DFT results

compound	system	functional	remark	result
gaseous SiMe2Ph⁺	singlet, cation of: dimethyl(phenyl)silicon	ωB97X-D3(BJ)	-	net atomic charge of silicon in the Hirshfeld scheme 0.65 e; Hirshfeld charge on each CH3 ligand 0.07 e; Hirshfeld charge on the phenyl ligand 0.21 e
gaseous SiF(NH2)3⁺	doublet, cation of: triaminofluorosilane	ωB97X-D3(BJ)	-	net atomic charge of silicon in the Hirshfeld scheme 0.63 e; net atomic charge of fluorine in the Hirshfeld scheme -0.15 e; q_min (Hirshfeld, one amido ligand) 0.04 e; most positive Hirshfeld fragment charge of an amido ligand 0.24 e; spin population (Hirshfeld) of the silicon atom 0.02; spin population (Hirshfeld) of the fluorine atom 0.00
gaseous SiF(NH2)⁻	doublet, anion of: amidofluorosilicon	ωB97X-D3(BJ)	the ion is at best metastable	net atomic charge of silicon in the Hirshfeld scheme -0.37 e; net atomic charge of fluorine in the Hirshfeld scheme -0.33 e; net charge on the amido ligand from Hirshfeld population analysis -0.29 e; spin population (Hirshfeld) of the silicon atom 0.85; spin population (Hirshfeld) of the fluorine atom 0.06; Hirshfeld spin population ρ_s(amido) 0.09
gaseous SiH2(NHtBu)⁻	singlet, anion of: (tert-butylamido)dihydridosilicon	ωB97X-D3(BJ)	-	net atomic charge of silicon in the Hirshfeld scheme -0.29 e; Hirshfeld atomic charge of each terminal H bound to the Si centre -0.16 e; Hirshfeld charge on the tert-butylamido ligand -0.39 e
gaseous SiCl2(OEt)	name: dichloro(ethoxo)silicon	ωB97X-D3(BJ)	-	net atomic charge of silicon in the Hirshfeld scheme 0.34 e; algebraically smallest Hirshfeld charge of an individual chlorine atom -0.12 e; most positive Hirshfeld charge on a single Cl atom -0.11 e; sum of Hirshfeld atomic charges over the ethoxo ligand -0.11 e; spin population (Hirshfeld) of the silicon atom 0.66; per-atom Cl Hirshfeld spin population 0.11
gaseous Si(OMe)3(O2CH)⁻	doublet, anion of: (formato)trimethoxysilane	ωB97X-D3(BJ)	the ion is at best metastable	net atomic charge of silicon in the Hirshfeld scheme 0.50 e; algebraically smallest sum of Hirshfeld atomic charges over one CH₃O ligand -0.30 e; highest net Hirshfeld charge of any OCH3 ligand -0.27 e; Hirshfeld charge on the formato ligand -0.67 e; spin population (Hirshfeld) of the silicon atom 0.03; minimum Hirshfeld spin population on a single methoxide ligand 0.00
gaseous SiF3(OiPr)	name: trifluoro(isopropoxy)silane	ωB97X-D3(BJ)	-	net atomic charge of silicon in the Hirshfeld scheme 0.63 e; partial charge per F atom (Hirshfeld) -0.18 e; Hirshfeld charge q(OiPr) -0.07 e
gaseous SiEtCl	name: chloro(ethyl)silicon	ωB97X-D3(BJ)	-	net atomic charge of silicon in the Hirshfeld scheme 0.25 e; Hirshfeld charge of the ethyl ligand -0.10 e; net atomic charge of chlorine in the Hirshfeld scheme -0.15 e
gaseous SiMe2(SH)	name: dimethyl(sulfanyl)silicon	ωB97X-D3(BJ)	-	net atomic charge of silicon in the Hirshfeld scheme 0.24 e; Hirshfeld charge on each CH3 ligand -0.07 e; net Hirshfeld charge on the hydrosulfide ligand -0.09 e; spin population (Hirshfeld) of the silicon atom 0.69; Hirshfeld fragment spin population per methyl ligand 0.08; Hirshfeld spin population on the sulfanyl ligand 0.13
gaseous SiMe3(nBu)⁺	doublet, cation of: butyltrimethylsilane	ωB97X-D3(BJ)	-	net atomic charge of silicon in the Hirshfeld scheme 0.50 e; Hirshfeld charge on each CH3 ligand 0.03 e; Hirshfeld charge on the butyl ligand 0.42 e; spin population (Hirshfeld) of the silicon atom 0.18; Hirshfeld fragment spin population per methyl ligand 0.04; Hirshfeld spin population on the butyl ligand 0.71
gaseous SiF2(NHtBu)	name: (tert-butylamido)difluorosilicon	ωB97X-D3(BJ)	-	net atomic charge of silicon in the Hirshfeld scheme 0.42 e; partial charge per F atom (Hirshfeld) -0.20 e; Hirshfeld charge on the tert-butylamido ligand -0.01 e; spin population (Hirshfeld) of the silicon atom 0.71; per-atom F Hirshfeld spin population 0.07; Hirshfeld spin population on the tert-butylamido ligand 0.16
gaseous Si(OMe)2(OiPr)⁺	singlet, cation of: isopropoxodimethoxosilicon	ωB97X-D3(BJ)	-	net atomic charge of silicon in the Hirshfeld scheme 0.81 e; Hirshfeld charge summed over the atoms of a single methoxo ligand 0.04 e; Hirshfeld charge q(OiPr) 0.10 e
gaseous SiH(NMe2)⁻	doublet, anion of: (dimethylamido)hydridosilicon	ωB97X-D3(BJ)	more diffuse functions might bind the anion more; the ion is at best metastable	net atomic charge of silicon in the Hirshfeld scheme -0.45 e; partial charge (Hirshfeld) of the lone H on central Si -0.16 e; NMe₂ fragment Hirshfeld charge -0.39 e; spin population (Hirshfeld) of the silicon atom 0.79; Hirshfeld spin population ρ_spin of the single-atom H substituent on the central Si 0.04; Hirshfeld spin on the dimethylamide ligand 0.17
gaseous SiH2FBr⁺	doublet, cation of: bromofluorosilane	ωB97X-D3(BJ)	-	net atomic charge of silicon in the Hirshfeld scheme 0.61 e; partial charge per H atom (Hirshfeld) 0.01 e; net atomic charge of fluorine in the Hirshfeld scheme -0.13 e; net atomic charge of bromine in the Hirshfeld scheme 0.51 e; spin population (Hirshfeld) of the silicon atom 0.03; per-atom H Hirshfeld spin population 0.02
gaseous SiH2(thf)	name: dihydrido(tetrahydrofuran)silicon	ωB97X-D3(BJ)	-	net atomic charge of silicon in the Hirshfeld scheme -0.06 e; algebraically smallest Hirshfeld (stockholder) charge on one hydrogen atom bound solely to the central silicon -0.14 e; most positive Hirshfeld partial charge on a single terminal H at the Si centre -0.13 e; Hirshfeld charge on the tetrahydrofuran ligand 0.33 e
gaseous Si(NH2)(NMe2)	name: amido(dimethylamido)silicon	ωB97X-D3(BJ)	-	net atomic charge of silicon in the Hirshfeld scheme 0.17 e; net charge on the amido ligand from Hirshfeld population analysis -0.10 e; NMe₂ fragment Hirshfeld charge -0.07 e